Relaxed structures from a DFT study of the reaction O-H* + O-SiH2(NEt2)* → (O)2SiH2* + HNEt2 (later ligand exchange; following O-H* + SiH2(NEt2)2 → O-SiH2(NEt2)* + HNEt2; the grafted Si is bonded to one O of the surface) on Si(100)-(2×1), with one OH and one H on each dimer, and every OH on the same side of the row

They can include metastable forms, forms that only their symmetry keeps from distorting, and reference structures, such as a clean host or a free molecule. Many lattices were held, and may come from another functional. Learned potentials proposed many of the starting structures, and made any amorphous part.

A slab (4 C, 35 H, 1 N, 4 O and 57 Si atoms), relaxed in r2SCAN+rVV10 with the first 32 atoms held:
101
Lattice="10.8715 0 0 0 10.8715 0 0 0 27.5" pbc="T T F"
H 0.806 0.806 6.005
H 6.239 0.804 6
H 1.912 1.912 6.005
H 7.35 1.914 6
H 3.524 3.524 6.005
H 8.957 3.522 6
H 4.63 4.63 6.005
H 10.068 4.632 6
H 0.804 6.239 6
H 6.242 6.242 6.005
H 7.348 7.348 6.005
H 1.914 7.35 6
H 3.522 8.957 6
H 8.959 8.959 6.005
H 4.632 10.068 6
H 10.066 10.066 6.005
Si 0 0 6.928
Si 5.436 0 6.928
Si 2.718 2.718 6.928
Si 8.154 2.718 6.928
Si 0 5.436 6.928
Si 5.436 5.436 6.928
Si 2.718 8.154 6.928
Si 8.154 8.154 6.928
Si 4.077 1.359 8.287
Si 9.513 1.359 8.287
Si 1.359 4.077 8.287
Si 6.795 4.077 8.287
Si 4.077 6.795 8.287
Si 9.513 6.795 8.287
Si 1.359 9.513 8.287
Si 6.795 9.513 8.287
Si 8.13 0.025 9.642
Si 5.456 2.699 9.641
Si 10.848 2.74 9.644
Si 8.179 5.408 9.639
Si 2.695 5.459 9.643
Si 0.024 8.131 9.639
Si 5.411 8.178 9.64
Si 2.732 10.856 9.645
Si 1.35 1.362 10.932
Si 4.074 4.077 10.921
Si 6.793 6.787 10.905
Si 9.515 9.514 10.911
Si 6.793 1.365 11.075
Si 9.512 4.071 11.081
Si 1.358 6.795 11.078
Si 4.071 9.517 11.071
Si 2.722 2.715 12.246
Si 5.448 5.427 12.233
Si 8.167 8.132 12.21
Si 10.864 10.864 12.249
Si 5.433 0.003 12.464
Si 8.157 2.709 12.484
Si 0.004 5.428 12.476
Si 2.719 8.155 12.47
Si 9.561 1.264 13.748
Si 4.012 1.428 13.731
Si 1.433 4.008 13.734
Si 6.73 4.143 13.729
Si 4.15 6.722 13.705
Si 9.446 6.859 13.714
Si 6.869 9.427 13.666
Si 1.289 9.577 13.725
Si 2.217 0.497 14.938
Si 0.504 2.203 14.934
Si 4.928 3.231 14.937
Si 7.644 5.953 14.925
Si 5.935 7.665 14.915
Si 10.367 8.649 14.929
Si 3.221 4.949 14.95
Si 8.611 10.321 14.961
H 2.576 0.134 16.344
H 5.291 2.87 16.34
H 8.006 5.615 16.336
H 10.742 8.261 16.323
H 8.435 2.975 16.417
O 0.086 2.619 16.486
O 2.76 5.4 16.482
O 5.459 8.109 16.451
O 8.01 10.583 16.476
H 3.294 6.096 16.882
H 6.016 8.787 16.853
H 8.551 0.277 17.105
Si 9.582 2.795 17.339
H 0.436 0.736 17.946
H 6.611 1.552 17.934
H 9.728 3.968 18.237
N 9.33 1.324 18.259
H 9.867 9.539 18.338
H 7.153 3.109 18.578
C 10.566 0.676 18.747
C 7.006 2.052 18.821
C 10.369 10.091 19.138
C 8.284 1.383 19.299
H 0.471 9.624 19.309
H 8.051 0.359 19.608
H 0.104 1.239 19.602
H 6.25 2.005 19.608
H 9.786 9.978 20.054
H 8.676 1.903 20.189

A slab (4 C, 35 H, 1 N, 4 O and 57 Si atoms), relaxed in r2SCAN+rVV10 with the first 32 atoms held:
101
Lattice="10.8715 0 0 0 10.8715 0 0 0 27.5" pbc="T T F"
H 0.806 0.806 6.005
H 6.239 0.804 6
H 1.912 1.912 6.005
H 7.35 1.914 6
H 3.524 3.524 6.005
H 8.957 3.522 6
H 4.63 4.63 6.005
H 10.068 4.632 6
H 0.804 6.239 6
H 6.242 6.242 6.005
H 7.348 7.348 6.005
H 1.914 7.35 6
H 3.522 8.957 6
H 8.959 8.959 6.005
H 4.632 10.068 6
H 10.066 10.066 6.005
Si 0 0 6.928
Si 5.436 0 6.928
Si 2.718 2.718 6.928
Si 8.154 2.718 6.928
Si 0 5.436 6.928
Si 5.436 5.436 6.928
Si 2.718 8.154 6.928
Si 8.154 8.154 6.928
Si 4.077 1.359 8.287
Si 9.513 1.359 8.287
Si 1.359 4.077 8.287
Si 6.795 4.077 8.287
Si 4.077 6.795 8.287
Si 9.513 6.795 8.287
Si 1.359 9.513 8.287
Si 6.795 9.513 8.287
Si 8.13 0.024 9.641
Si 5.457 2.696 9.643
Si 10.848 2.741 9.642
Si 8.179 5.411 9.641
Si 2.695 5.458 9.641
Si 0.022 8.13 9.642
Si 5.414 8.176 9.641
Si 2.736 10.855 9.643
Si 1.354 1.364 10.924
Si 4.073 4.076 10.919
Si 6.797 6.792 10.913
Si 9.512 9.514 10.915
Si 6.798 1.362 11.077
Si 9.513 4.074 11.081
Si 1.357 6.789 11.076
Si 4.077 9.515 11.071
Si 2.717 2.718 12.245
Si 5.451 5.42 12.23
Si 8.164 8.142 12.228
Si 0.002 10.864 12.239
Si 5.441 -0.001 12.467
Si 8.162 2.71 12.483
Si 0.005 5.424 12.481
Si 2.722 8.149 12.46
Si 9.582 1.272 13.734
Si 4.015 1.427 13.715
Si 1.43 4.001 13.749
Si 6.731 4.139 13.731
Si 4.151 6.715 13.694
Si 9.449 6.859 13.718
Si 6.87 9.435 13.702
Si 1.294 9.569 13.712
Si 2.233 0.48 14.92
Si 4.926 3.222 14.933
Si 3.226 4.946 14.949
Si 7.648 5.949 14.925
Si 5.927 7.65 14.918
Si 10.373 8.652 14.928
Si 0.515 2.186 14.952
Si 8.642 10.346 14.955
H 2.617 0.096 16.312
H 5.273 2.843 16.335
H 8.009 5.614 16.334
H 10.745 8.282 16.33
O 0.097 2.59 16.5
O 2.785 5.401 16.487
O 5.405 8.044 16.455
O 8.114 10.683 16.483
H 7.905 2.62 16.801
H 3.317 6.107 16.87
H 5.941 8.705 16.908
H 8.737 0.325 17.066
C 8.022 3.018 17.813
H 8.813 3.773 17.791
Si 0.098 2.08 18.046
H 7.095 3.526 18.087
H 1.237 1.166 18.29
N 9.539 1.157 18.432
H 7.49 1.198 18.831
C 8.325 1.91 18.805
H 10.531 10.22 18.766
H 0.184 3.291 18.894
H 8.818 10.208 19.159
C 9.735 10.807 19.237
H 8.417 2.337 19.814
C 10.076 0.177 20.702
H 0.135 0.745 20.8
H 9.286 0.729 21.217
H 10.208 10.096 21.222

A slab (4 C, 35 H, 1 N, 4 O and 57 Si atoms), relaxed in r2SCAN+rVV10 with the first 32 atoms held:
101
Lattice="10.8715 0 0 0 10.8715 0 0 0 27.5" pbc="T T F"
H 0.806 0.806 6.005
H 6.239 0.804 6
H 1.912 1.912 6.005
H 7.35 1.914 6
H 3.524 3.524 6.005
H 8.957 3.522 6
H 4.63 4.63 6.005
H 10.068 4.632 6
H 0.804 6.239 6
H 6.242 6.242 6.005
H 7.348 7.348 6.005
H 1.914 7.35 6
H 3.522 8.957 6
H 8.959 8.959 6.005
H 4.632 10.068 6
H 10.066 10.066 6.005
Si 0 0 6.928
Si 5.436 0 6.928
Si 2.718 2.718 6.928
Si 8.154 2.718 6.928
Si 0 5.436 6.928
Si 5.436 5.436 6.928
Si 2.718 8.154 6.928
Si 8.154 8.154 6.928
Si 4.077 1.359 8.287
Si 9.513 1.359 8.287
Si 1.359 4.077 8.287
Si 6.795 4.077 8.287
Si 4.077 6.795 8.287
Si 9.513 6.795 8.287
Si 1.359 9.513 8.287
Si 6.795 9.513 8.287
Si 8.13 0.026 9.64
Si 5.454 2.701 9.642
Si 10.85 2.74 9.645
Si 8.18 5.407 9.638
Si 2.696 5.457 9.644
Si 0.026 8.129 9.638
Si 5.412 8.176 9.64
Si 2.733 10.855 9.644
Si 1.354 1.363 10.932
Si 4.074 4.078 10.928
Si 6.795 6.785 10.905
Si 9.518 9.514 10.906
Si 6.794 1.369 11.073
Si 9.515 4.074 11.082
Si 1.359 6.792 11.079
Si 4.071 9.515 11.071
Si 5.45 5.429 12.239
Si 8.174 8.13 12.203
Si 10.868 10.862 12.244
Si 2.723 2.715 12.255
Si 5.435 0.005 12.457
Si 8.157 2.715 12.482
Si 0.008 5.427 12.482
Si 2.721 8.151 12.471
Si 6.875 9.429 13.648
Si 9.565 1.268 13.734
Si 4.02 1.426 13.733
Si 1.434 4.005 13.749
Si 6.734 4.147 13.736
Si 4.154 6.723 13.714
Si 9.45 6.863 13.715
Si 1.29 9.573 13.722
Si 2.225 0.488 14.934
Si 0.509 2.183 14.935
Si 4.938 3.226 14.946
Si 7.645 5.964 14.926
Si 5.942 7.68 14.912
Si 10.363 8.658 14.931
Si 8.611 10.331 14.941
Si 3.229 4.945 14.959
H 2.573 0.128 16.343
H 5.309 2.859 16.348
H 8.006 5.643 16.341
H 10.726 8.286 16.333
O 5.486 8.147 16.447
O 7.984 10.602 16.442
O 0.088 2.543 16.5
H 8.451 3.121 16.516
O 2.767 5.393 16.491
H 6.03 8.856 16.815
H 3.31 6.075 16.901
H 8.46 0.336 17.084
Si 9.621 2.818 17.379
H 0.19 0.487 18.03
H 6.427 0.955 18.153
N 9.198 1.381 18.278
H 9.889 3.951 18.299
H 9.412 9.508 18.466
C 10.311 0.578 18.821
C 6.881 0.836 19.138
H 7.834 2.748 19.141
C 8.132 1.695 19.261
C 9.886 10.064 19.279
H 7.105 10.648 19.277
H 10.763 9.503 19.611
H 10.793 1.111 19.657
H 6.149 1.137 19.893
H 9.188 10.112 20.118
H 8.555 1.626 20.273

A slab (4 C, 35 H, 1 N, 4 O and 57 Si atoms), relaxed in r2SCAN+rVV10 with the first 32 atoms held:
101
Lattice="10.8715 0 0 0 10.8715 0 0 0 27.5" pbc="T T F"
H 0.806 0.806 6.006
H 6.239 0.804 6
H 1.912 1.912 6.006
H 7.35 1.914 6
H 3.524 3.524 6.006
H 8.957 3.522 6
H 4.63 4.63 6.006
H 10.068 4.632 6
H 0.804 6.239 6
H 6.242 6.242 6.006
H 7.348 7.348 6.006
H 1.914 7.35 6
H 3.522 8.957 6
H 8.959 8.959 6.006
H 4.632 10.068 6
H 10.066 10.066 6.006
Si 0 0 6.928
Si 5.436 0 6.928
Si 2.718 2.718 6.928
Si 8.154 2.718 6.928
Si 0 5.436 6.928
Si 5.436 5.436 6.928
Si 2.718 8.154 6.928
Si 8.154 8.154 6.928
Si 4.077 1.359 8.287
Si 9.513 1.359 8.287
Si 1.359 4.077 8.287
Si 6.795 4.077 8.287
Si 4.077 6.795 8.287
Si 9.513 6.795 8.287
Si 1.359 9.513 8.287
Si 6.795 9.513 8.287
Si 8.131 0.025 9.641
Si 5.457 2.697 9.643
Si 10.848 2.741 9.643
Si 8.179 5.412 9.642
Si 2.696 5.458 9.641
Si 0.023 8.131 9.642
Si 5.414 8.176 9.641
Si 2.736 10.855 9.644
Si 1.355 1.364 10.926
Si 4.074 4.077 10.922
Si 6.797 6.793 10.915
Si 9.514 9.516 10.915
Si 6.799 1.363 11.077
Si 9.514 4.075 11.082
Si 1.358 6.789 11.076
Si 4.077 9.515 11.072
Si 2.717 2.719 12.247
Si 5.452 5.422 12.235
Si 8.165 8.145 12.227
Si 0.003 10.865 12.242
Si 5.442 0.001 12.467
Si 8.163 2.711 12.484
Si 0.006 5.426 12.482
Si 2.723 8.148 12.462
Si 9.583 1.273 13.737
Si 4.016 1.428 13.715
Si 6.734 4.139 13.734
Si 4.152 6.717 13.7
Si 9.45 6.863 13.717
Si 6.873 9.439 13.701
Si 1.294 9.568 13.714
Si 1.429 4.001 13.751
Si 2.236 0.478 14.922
Si 4.927 3.222 14.934
Si 7.649 5.954 14.923
Si 5.932 7.655 14.919
Si 10.374 8.654 14.931
Si 0.518 2.183 14.956
Si 3.225 4.945 14.951
Si 8.643 10.348 14.961
H 2.618 0.097 16.315
H 5.271 2.842 16.337
H 8.008 5.634 16.335
H 10.747 8.278 16.33
O 0.102 2.577 16.506
O 2.775 5.391 16.488
O 5.43 8.053 16.461
O 8.112 10.683 16.489
H 7.911 2.653 16.748
H 3.313 6.086 16.885
H 5.965 8.727 16.897
H 8.719 0.34 17.075
C 8.025 3.077 17.75
H 8.835 3.811 17.716
H 7.108 3.616 17.997
Si 0.076 2.091 18.058
H 1.193 1.158 18.329
N 9.494 1.206 18.445
H 7.44 1.296 18.808
C 8.289 1.992 18.776
H 0.178 3.314 18.888
H 10.457 10.274 18.867
H 8.732 10.285 19.196
C 9.65 0.007 19.292
H 8.374 2.445 19.774
C 9.938 0.291 20.761
H 10.861 0.866 20.876
H 9.127 0.849 21.233
H 10.057 10.224 21.309

A slab (4 C, 35 H, 1 N, 4 O and 57 Si atoms), relaxed in r2SCAN+rVV10 with the first 32 atoms held:
101
Lattice="10.8715 0 0 0 10.8715 0 0 0 30" pbc="T T F"
H 0.806 0.806 6.005
H 6.239 0.804 6
H 1.912 1.912 6.005
H 7.35 1.914 6
H 3.524 3.524 6.005
H 8.957 3.522 6
H 4.63 4.63 6.005
H 10.068 4.632 6
H 0.804 6.239 6
H 6.242 6.242 6.005
H 7.348 7.348 6.005
H 1.914 7.35 6
H 3.522 8.957 6
H 8.959 8.959 6.005
H 4.632 10.068 6
H 10.066 10.066 6.005
Si 0 0 6.928
Si 5.436 0 6.928
Si 2.718 2.718 6.928
Si 8.154 2.718 6.928
Si 0 5.436 6.928
Si 5.436 5.436 6.928
Si 2.718 8.154 6.928
Si 8.154 8.154 6.928
Si 4.077 1.359 8.287
Si 9.513 1.359 8.287
Si 1.359 4.077 8.287
Si 6.795 4.077 8.287
Si 4.077 6.795 8.287
Si 9.513 6.795 8.287
Si 1.359 9.513 8.287
Si 6.795 9.513 8.287
Si 8.131 0.024 9.642
Si 5.456 2.699 9.641
Si 10.85 2.739 9.644
Si 8.18 5.407 9.639
Si 2.696 5.458 9.643
Si 0.024 8.132 9.639
Si 5.413 8.176 9.64
Si 2.733 10.854 9.645
Si 1.352 1.361 10.933
Si 4.076 4.077 10.922
Si 6.796 6.787 10.906
Si 9.516 9.514 10.914
Si 6.795 1.366 11.076
Si 9.513 4.07 11.082
Si 1.359 6.795 11.077
Si 4.073 9.516 11.072
Si 2.726 2.714 12.247
Si 5.451 5.427 12.235
Si 8.171 8.13 12.213
Si 10.866 10.864 12.252
Si 5.436 0.002 12.462
Si 8.159 2.709 12.486
Si 0.006 5.428 12.474
Si 2.721 8.154 12.471
Si 4.017 1.426 13.731
Si 1.438 4.011 13.733
Si 6.733 4.144 13.731
Si 4.154 6.722 13.706
Si 9.45 6.856 13.716
Si 6.873 9.427 13.666
Si 1.292 9.575 13.727
Si 9.564 1.265 13.751
Si 2.22 0.496 14.938
Si 0.51 2.206 14.931
Si 4.932 3.23 14.938
Si 7.647 5.952 14.927
Si 5.939 7.666 14.916
Si 10.369 8.648 14.929
Si 3.226 4.95 14.951
Si 8.615 10.32 14.963
H 2.576 0.136 16.345
H 5.295 2.87 16.342
H 8.005 5.614 16.34
H 10.744 8.259 16.323
H 8.444 2.973 16.409
O 0.097 2.631 16.482
O 2.77 5.404 16.483
O 5.464 8.109 16.452
O 8.013 10.582 16.477
H 3.309 6.096 16.882
H 6.021 8.787 16.855
H 8.556 0.28 17.104
Si 9.59 2.797 17.332
H 0.44 0.72 17.926
H 6.625 1.553 17.924
N 9.339 1.321 18.244
H 9.725 3.966 18.236
H 9.866 9.526 18.31
H 7.161 3.114 18.567
C 10.57 0.661 18.727
C 7.019 2.056 18.81
C 10.366 10.075 19.112
C 8.298 1.39 19.288
H 0.466 9.607 19.288
H 8.065 0.368 19.605
H 0.114 1.217 19.586
H 6.264 2.005 19.598
H 9.779 9.963 20.026
H 8.694 1.915 20.173

A slab (4 C, 35 H, 1 N, 4 O and 57 Si atoms), relaxed in r2SCAN+rVV10 with the first 32 atoms held:
101
Lattice="10.8715 0 0 0 10.8715 0 0 0 30" pbc="T T F"
H 0.806 0.806 6.005
H 6.239 0.804 6
H 1.912 1.912 6.005
H 7.35 1.914 6
H 3.524 3.524 6.005
H 8.957 3.522 6
H 4.63 4.63 6.005
H 10.068 4.632 6
H 0.804 6.239 6
H 6.242 6.242 6.005
H 7.348 7.348 6.005
H 1.914 7.35 6
H 3.522 8.957 6
H 8.959 8.959 6.005
H 4.632 10.068 6
H 10.066 10.066 6.005
Si 0 0 6.928
Si 5.436 0 6.928
Si 2.718 2.718 6.928
Si 8.154 2.718 6.928
Si 0 5.436 6.928
Si 5.436 5.436 6.928
Si 2.718 8.154 6.928
Si 8.154 8.154 6.928
Si 4.077 1.359 8.287
Si 9.513 1.359 8.287
Si 1.359 4.077 8.287
Si 6.795 4.077 8.287
Si 4.077 6.795 8.287
Si 9.513 6.795 8.287
Si 1.359 9.513 8.287
Si 6.795 9.513 8.287
Si 8.131 0.024 9.642
Si 5.457 2.697 9.641
Si 10.849 2.739 9.644
Si 8.18 5.408 9.64
Si 2.696 5.458 9.643
Si 0.023 8.132 9.64
Si 5.413 8.177 9.641
Si 2.734 10.855 9.644
Si 1.351 1.362 10.932
Si 4.076 4.076 10.921
Si 6.797 6.79 10.908
Si 9.516 9.514 10.915
Si 6.796 1.365 11.077
Si 9.513 4.071 11.082
Si 1.359 6.796 11.077
Si 4.074 9.517 11.072
Si 2.725 2.715 12.246
Si 5.453 5.425 12.231
Si 8.169 8.135 12.218
Si 10.868 10.864 12.253
Si 5.438 0.001 12.465
Si 8.16 2.709 12.486
Si 0.006 5.429 12.475
Si 2.722 8.155 12.47
Si 9.567 1.267 13.75
Si 4.015 1.426 13.728
Si 1.438 4.012 13.732
Si 6.733 4.143 13.73
Si 4.156 6.721 13.7
Si 9.449 6.857 13.717
Si 6.875 9.431 13.679
Si 1.292 9.575 13.729
Si 2.22 0.497 14.938
Si 0.514 2.206 14.929
Si 4.93 3.229 14.934
Si 3.228 4.951 14.947
Si 7.646 5.952 14.927
Si 5.937 7.663 14.916
Si 10.37 8.647 14.932
Si 8.623 10.327 14.971
H 2.574 0.142 16.348
H 5.287 2.87 16.339
H 8.003 5.616 16.34
H 10.742 8.256 16.326
H 8.455 2.994 16.385
O 0.104 2.631 16.481
O 2.785 5.409 16.481
O 5.451 8.092 16.453
O 8.038 10.597 16.491
H 3.332 6.101 16.868
H 6.001 8.769 16.867
H 8.576 0.299 17.113
Si 9.595 2.834 17.319
H 6.624 1.562 17.871
H 0.474 0.872 18.075
H 9.739 4.03 18.188
N 9.331 1.388 18.272
H 10.022 9.607 18.325
H 7.112 3.153 18.472
C 6.984 2.102 18.749
C 10.557 0.774 18.825
C 10.388 10.177 19.182
C 8.261 1.479 19.285
H 6.207 2.065 19.517
H 0.484 9.762 19.477
H 8.038 0.468 19.639
H 0.017 1.339 19.712
H 9.699 10.026 20.016
H 8.624 2.048 20.157

A slab (4 C, 35 H, 1 N, 4 O and 57 Si atoms), relaxed in r2SCAN+rVV10 with the first 32 atoms held:
101
Lattice="10.8715 0 0 0 10.8715 0 0 0 30" pbc="T T F"
H 0.806 0.806 6.005
H 6.239 0.804 6
H 1.912 1.912 6.005
H 7.35 1.914 6
H 3.524 3.524 6.005
H 8.957 3.522 6
H 4.63 4.63 6.005
H 10.068 4.632 6
H 0.804 6.239 6
H 6.242 6.242 6.005
H 7.348 7.348 6.005
H 1.914 7.35 6
H 3.522 8.957 6
H 8.959 8.959 6.005
H 4.632 10.068 6
H 10.066 10.066 6.005
Si 0 0 6.928
Si 5.436 0 6.928
Si 2.718 2.718 6.928
Si 8.154 2.718 6.928
Si 0 5.436 6.928
Si 5.436 5.436 6.928
Si 2.718 8.154 6.928
Si 8.154 8.154 6.928
Si 4.077 1.359 8.287
Si 9.513 1.359 8.287
Si 1.359 4.077 8.287
Si 6.795 4.077 8.287
Si 4.077 6.795 8.287
Si 9.513 6.795 8.287
Si 1.359 9.513 8.287
Si 6.795 9.513 8.287
Si 8.126 0.022 9.64
Si 5.441 2.696 9.645
Si 10.85 2.745 9.641
Si 8.178 5.428 9.644
Si 2.694 5.455 9.645
Si 0.018 8.117 9.638
Si 5.416 8.177 9.645
Si 2.753 10.855 9.638
Si 1.38 1.374 10.906
Si 4.059 4.069 10.938
Si 6.802 6.81 10.934
Si 9.499 9.492 10.903
Si 6.78 1.356 11.07
Si 9.517 4.092 11.072
Si 1.354 6.783 11.083
Si 4.087 9.519 11.08
Si 5.466 5.405 12.223
Si 0.042 10.83 12.156
Si 2.69 2.731 12.291
Si 8.144 8.177 12.283
Si 8.149 2.723 12.43
Si 5.439 0.001 12.501
Si 0.003 5.427 12.508
Si 2.727 8.146 12.454
Si 9.609 1.264 13.553
Si 4.004 1.434 13.742
Si 6.742 4.125 13.734
Si 4.158 6.7 13.663
Si 9.441 6.868 13.74
Si 1.299 9.573 13.692
Si 1.398 4.006 13.833
Si 6.861 9.471 13.812
Si 2.202 0.489 14.924
Si 0.426 2.133 14.939
Si 4.937 3.226 14.949
Si 7.65 5.931 14.943
Si 5.908 7.612 14.936
Si 10.38 8.67 14.923
Si 8.731 10.44 14.922
Si 3.243 4.962 14.967
H 8.342 2.52 15.786
H 2.545 0.084 16.324
H 5.309 2.86 16.35
H 10.773 8.333 16.327
O 8.598 0.219 16.448
H 8.005 5.579 16.353
O 10.636 2.231 16.46
O 2.878 5.491 16.5
O 5.281 7.877 16.47
H 3.446 6.211 16.804
Si 9.084 1.763 16.872
H 5.851 8.347 17.087
H 8.715 9.293 17.947
H 1.696 1.918 17.981
H 8.453 2.376 18.068
H 10.811 0.084 18.16
N 10.141 0.731 18.571
C 1.506 1.734 19.039
C 9.065 9.378 18.976
H 10.473 2.745 19.09
H 10.027 8.863 19.056
H 8.213 0.463 19.344
H 1.944 0.768 19.312
C 0.02 1.762 19.334
C 9.186 10.83 19.398
H 2.018 2.51 19.613
H 8.359 8.863 19.633
H 9.505 0.001 20.447
H 10.722 1.602 20.405

A slab (4 C, 35 H, 1 N, 4 O and 57 Si atoms), relaxed in r2SCAN+rVV10 with the first 32 atoms held:
101
Lattice="10.8715 0 0 0 10.8715 0 0 0 30" pbc="T T F"
H 0.806 0.806 6.005
H 6.239 0.804 6
H 1.912 1.912 6.005
H 7.35 1.914 6
H 3.524 3.524 6.005
H 8.957 3.522 6
H 4.63 4.63 6.005
H 10.068 4.632 6
H 0.804 6.239 6
H 6.242 6.242 6.005
H 7.348 7.348 6.005
H 1.914 7.35 6
H 3.522 8.957 6
H 8.959 8.959 6.005
H 4.632 10.068 6
H 10.066 10.066 6.005
Si 0 0 6.928
Si 5.436 0 6.928
Si 2.718 2.718 6.928
Si 8.154 2.718 6.928
Si 0 5.436 6.928
Si 5.436 5.436 6.928
Si 2.718 8.154 6.928
Si 8.154 8.154 6.928
Si 4.077 1.359 8.287
Si 9.513 1.359 8.287
Si 1.359 4.077 8.287
Si 6.795 4.077 8.287
Si 4.077 6.795 8.287
Si 9.513 6.795 8.287
Si 1.359 9.513 8.287
Si 6.795 9.513 8.287
Si 8.127 0.021 9.64
Si 5.442 2.695 9.645
Si 10.851 2.744 9.64
Si 8.178 5.428 9.644
Si 2.695 5.454 9.645
Si 0.019 8.117 9.638
Si 5.417 8.176 9.645
Si 2.754 10.854 9.638
Si 1.381 1.374 10.906
Si 4.059 4.069 10.938
Si 6.802 6.809 10.935
Si 9.499 9.492 10.903
Si 6.78 1.355 11.07
Si 9.518 4.09 11.072
Si 1.354 6.782 11.082
Si 4.089 9.518 11.081
Si 5.467 5.404 12.223
Si 0.042 10.829 12.157
Si 2.691 2.729 12.291
Si 8.145 8.176 12.284
Si 8.149 2.721 12.431
Si 5.442 0 12.503
Si 0.005 5.425 12.506
Si 2.73 8.144 12.452
Si 9.609 1.261 13.558
Si 4.005 1.433 13.743
Si 6.742 4.123 13.734
Si 4.159 6.7 13.664
Si 9.443 6.865 13.737
Si 1.302 9.572 13.689
Si 1.4 4.006 13.831
Si 6.864 9.47 13.817
Si 2.202 0.488 14.924
Si 0.428 2.133 14.939
Si 7.653 5.928 14.941
Si 5.911 7.609 14.937
Si 10.387 8.664 14.919
Si 8.738 10.434 14.929
Si 4.938 3.224 14.952
Si 3.244 4.96 14.967
H 8.339 2.507 15.81
H 2.543 0.082 16.324
H 10.788 8.321 16.319
H 5.309 2.858 16.353
H 8.006 5.574 16.351
O 8.616 0.204 16.459
O 10.64 2.236 16.46
O 2.876 5.486 16.501
O 5.281 7.87 16.471
H 3.45 6.199 16.812
Si 9.096 1.75 16.885
H 5.859 8.314 17.099
H 8.862 9.236 17.922
H 1.696 2.004 17.978
H 0.001 0.101 18.146
H 8.47 2.349 18.091
N 10.186 0.723 18.569
C 1.523 1.795 19.034
H 10.181 8.856 19.04
C 9.198 9.33 18.954
H 10.455 2.736 19.128
H 8.261 0.375 19.322
H 1.999 0.842 19.287
C 0.04 1.763 19.345
C 9.254 10.783 19.386
H 2.011 2.58 19.617
H 8.509 8.779 19.6
H 10.76 1.574 20.414
H 9.561 10.835 20.437

A slab (4 C, 35 H, 1 N, 4 O and 57 Si atoms), relaxed in r2SCAN+rVV10 with the first 32 atoms held:
101
Lattice="10.8715 0 0 0 10.8715 0 0 0 30" pbc="T T F"
H 0.806 0.806 6.005
H 6.239 0.804 6
H 1.912 1.912 6.005
H 7.35 1.914 6
H 3.524 3.524 6.005
H 8.957 3.522 6
H 4.63 4.63 6.005
H 10.068 4.632 6
H 0.804 6.239 6
H 6.242 6.242 6.005
H 7.348 7.348 6.005
H 1.914 7.35 6
H 3.522 8.957 6
H 8.959 8.959 6.005
H 4.632 10.068 6
H 10.066 10.066 6.005
Si 0 0 6.928
Si 5.436 0 6.928
Si 2.718 2.718 6.928
Si 8.154 2.718 6.928
Si 0 5.436 6.928
Si 5.436 5.436 6.928
Si 2.718 8.154 6.928
Si 8.154 8.154 6.928
Si 4.077 1.359 8.287
Si 9.513 1.359 8.287
Si 1.359 4.077 8.287
Si 6.795 4.077 8.287
Si 4.077 6.795 8.287
Si 9.513 6.795 8.287
Si 1.359 9.513 8.287
Si 6.795 9.513 8.287
Si 8.126 0.023 9.639
Si 5.441 2.696 9.646
Si 10.849 2.746 9.64
Si 8.177 5.429 9.645
Si 2.695 5.454 9.645
Si 0.02 8.114 9.637
Si 5.417 8.176 9.645
Si 2.756 10.853 9.637
Si 1.384 1.376 10.9
Si 4.058 4.07 10.94
Si 6.802 6.81 10.937
Si 9.498 9.488 10.897
Si 6.778 1.356 11.071
Si 9.518 4.094 11.073
Si 1.355 6.78 11.084
Si 4.089 9.518 11.081
Si 0.053 10.82 12.141
Si 5.465 5.408 12.226
Si 2.688 2.73 12.292
Si 8.146 8.179 12.284
Si 8.147 2.726 12.43
Si 5.44 0.001 12.504
Si 0.004 5.427 12.511
Si 2.731 8.142 12.453
Si 9.62 1.257 13.528
Si 4.001 1.432 13.743
Si 6.738 4.128 13.738
Si 4.159 6.702 13.671
Si 9.445 6.873 13.741
Si 1.302 9.57 13.686
Si 1.395 4.001 13.837
Si 6.867 9.475 13.817
Si 2.205 0.478 14.927
Si 0.426 2.115 14.933
Si 7.654 5.935 14.943
Si 5.913 7.616 14.943
Si 10.39 8.673 14.927
Si 8.745 10.448 14.914
Si 4.933 3.224 14.953
Si 3.239 4.959 14.97
H 8.151 2.738 16.226
H 2.554 0.061 16.316
H 10.795 8.327 16.321
O 8.6 0.279 16.418
O 10.593 2.214 16.437
H 5.299 2.856 16.354
H 8.005 5.585 16.353
O 2.864 5.477 16.503
O 5.295 7.875 16.478
H 3.455 6.163 16.839
Si 9.071 1.784 16.903
H 5.894 8.271 17.12
H 8.694 9.281 17.976
H 1.578 1.881 18.061
H 8.939 1.901 18.361
H 0.539 10.094 18.569
H 9.866 8.189 18.728
H 2.552 0.607 18.815
C 9.109 8.952 18.931
N 10.755 10.792 18.915
C 1.843 1.418 19.013
H 8.318 8.484 19.523
H 2.354 2.162 19.628
C 0.607 0.899 19.721
C 9.706 10.128 19.681
H 8.928 0.002 19.892
H 10.791 1.729 19.93
H 0.89 0.478 20.704
H 10.081 9.787 20.664
